Calculated properties

4H-silicon carbide (P6₃mc, #186), N in an interstitial position complexed with an As-on-Si substitution, global-minimum configuration found for each charge state / DD-r²SCAN (remark: not checked against measurements) / relaxation volume (charge +1, Fermi level at the valence band top) 13.2 Å³ / relaxation volume (charge +1, Fermi level at the conduction band bottom) 13.6 Å³ / slope of the formation energy with tensile biaxial strain in the (001) plane (charge +1, Fermi level at the valence band top) -417 meV/% / slope of the formation energy with tensile strain under uniaxial stress along [100] (charge +1, Fermi level at the valence band top, minimum over orientations) -225 meV/% / slope of the formation energy with tensile strain under uniaxial stress along [100] (charge +1, Fermi level at the valence band top, maximum over orientations) -50 meV/%
bixbyite In2O3 (Ia-3), N on O's site next to Ti on In's site, in its lowest form at each charge / r²SCAN (remark: not checked against measurements) / relaxation volume (charge 0) -6.4 Å³ / slope of the formation energy with tensile biaxial strain in the (001) plane (charge 0, minimum over orientations) 60 meV/% / slope of the formation energy with tensile biaxial strain in the (001) plane (charge 0, maximum over orientations) 73 meV/% / slope of the formation energy with tensile strain under uniaxial stress along [110] (charge 0, minimum over orientations) 16 meV/% / slope of the formation energy with tensile strain under uniaxial stress along [110] (charge 0, maximum over orientations) 28 meV/%
w-aluminum nitride, Zr-on-Al substitution complexed with a S-on-N substitution, global-minimum configuration found for each charge state / HSE (remark: not checked against measurements) / relaxation volume (charge -1, Fermi level at the valence band top) 22.8 Å³ / relaxation volume (charge -1, Fermi level at the conduction band bottom) 15.8 Å³ / slope of the formation energy with tensile biaxial strain in the (001) plane (charge -1, Fermi level at the valence band top) -512 meV/% / slope of the formation energy with tensile strain under uniaxial stress along [100] (charge -1, Fermi level at the valence band top, minimum over orientations) -200 meV/% / slope of the formation energy with tensile strain under uniaxial stress along [100] (charge -1, Fermi level at the valence band top, maximum over orientations) -173 meV/%
sinoite (disilicon dinitride oxide), B-on-Si substitution complexed with an Al-on-Si substitution, global-minimum configuration found for each charge state / HSE (remark: not checked against measurements) / relaxation volume (charge -1, Fermi level at the valence band top) -0.4 Å³ / relaxation volume (charge -1, Fermi level at the conduction band bottom) -9.7 Å³
beta-gallium oxide, S-on-O substitution complexed with a Mg-on-Ga substitution, global-minimum configuration found for each charge state / HSE (remark: not checked against measurements) / relaxation volume (charge +1, Fermi level at the valence band top) 12.4 Å³ / relaxation volume (charge +1, Fermi level at the conduction band bottom) 19.8 Å³ / slope of the formation energy with tensile biaxial strain in the (001) plane (charge +1, Fermi level at the valence band top) -136 meV/% / slope of the formation energy with tensile strain under uniaxial stress along [100] (charge +1, Fermi level at the valence band top) 15 meV/%
hexagonal lanthanum oxide, Hf-on-La substitution complexed with a F-on-O substitution, global-minimum configuration found for each charge state / HSE (remark: not checked against measurements) / relaxation volume (charge +2, Fermi level at the valence band top) -4.9 Å³ / relaxation volume (charge +2, Fermi level at the conduction band bottom) -3.3 Å³ / slope of the formation energy with tensile biaxial strain in the (001) plane (charge +2, Fermi level at the valence band top) 78 meV/% / slope of the formation energy with tensile strain under uniaxial stress along [100] (charge +2, Fermi level at the valence band top, minimum over orientations) -4 meV/% / slope of the formation energy with tensile strain under uniaxial stress along [100] (charge +2, Fermi level at the valence band top, maximum over orientations) 49 meV/%
Ru₂Al₃ (I4/mmm, #139), interstitial He (Heᵢ) diffusion, at the energy maximum along the (001) in-plane migration path, He 2-fold coordinated by Al / r²SCAN (remark: rough, from a coarse k-mesh) / relaxation volume 8.6 Å³
α-quartz silica, F in an interstitial position complexed with a Sn-on-Si substitution, global-minimum configuration found for each charge state / r²SCAN (remark: not checked against measurements) / relaxation volume (charge -1, Fermi level at the valence band top) 36.7 Å³ / relaxation volume (charge -1, Fermi level at the conduction band bottom) 21.7 Å³ / slope of the formation energy with tensile biaxial strain in the (001) plane (charge -1, Fermi level at the valence band top) -204 meV/% / slope of the formation energy with tensile strain under uniaxial stress along [100] (charge -1, Fermi level at the valence band top, minimum over orientations) -122 meV/% / slope of the formation energy with tensile strain under uniaxial stress along [100] (charge -1, Fermi level at the valence band top, maximum over orientations) -65 meV/%
magnesium oxide (Fm3̄m, #225), Ti-on-Mg substitution complexed with a Ga-on-Mg substitution, global-minimum configuration found for each charge state / r²SCAN (remark: not checked against measurements) / relaxation volume (charge +1, Fermi level at the valence band top) 3.5 Å³ / relaxation volume (charge +1, Fermi level at the conduction band bottom) 13.3 Å³
hafnium silicate (I4₁/amd, #141), Si-on-Hf antisite complexed with a La-on-Hf substitution, global-minimum configuration found for each charge state / r²SCAN (remark: the pair may not be bound; not checked against measurements) / relaxation volume (charge -3, Fermi level at the valence band top) 29.4 Å³ / relaxation volume (charge -3, Fermi level at the conduction band bottom) 17.5 Å³ / slope of the formation energy with tensile biaxial strain in the (001) plane (charge -3, Fermi level at the valence band top) -557 meV/% / slope of the formation energy with tensile strain under uniaxial stress along [100] (charge -3, Fermi level at the valence band top, minimum over orientations) -267 meV/% / slope of the formation energy with tensile strain under uniaxial stress along [100] (charge -3, Fermi level at the valence band top, maximum over orientations) -261 meV/%
alpha-alumina, Zr-on-Al substitution complexed with a N-on-O substitution, global-minimum configuration found for each charge state / HSE (remark: not checked against measurements) / relaxation volume (charge 0) 12.2 Å³ / slope of the formation energy with tensile biaxial strain in the (001) plane (charge 0) -342 meV/% / slope of the formation energy with tensile strain under uniaxial stress along [100] (charge 0, minimum over orientations) -123 meV/% / slope of the formation energy with tensile strain under uniaxial stress along [100] (charge 0, maximum over orientations) -114 meV/%
zinc blende indium phosphide (F4̄3m, #216), Cr-on-In substitution, global-minimum configuration found for each charge state / HSE / relaxation volume (charge 0) -11.1 Å³ / slope of the formation energy with tensile biaxial strain in the (001) plane (charge 0, minimum over orientations) 11 meV/% / slope of the formation energy with tensile biaxial strain in the (001) plane (charge 0, maximum over orientations) 61 meV/% / slope of the formation energy with tensile strain under uniaxial stress along [110] (charge 0, minimum over orientations) -23 meV/% / slope of the formation energy with tensile strain under uniaxial stress along [110] (charge 0, maximum over orientations) 34 meV/%